GGA-PBEsol run on OH-terminated α-cristobalite SiO2(101) with 4.9 single Si-OH groups per nm², band of the Si-O stretch of OH bonded to Ga and Si (one mode per cell) at the reacting site after the step O-SiMe3* + GaMe3 → O-GaMe2* + SiMe4 (earlier: SiMe3(NMe2) binds at O-H and loses NMe2 as HNMe2), 1.6 nm² surface cell (remark: not checked against measurements; the product may have lower forms) finished: IR intensity per cell with the field normal to the surface = 44 km/mol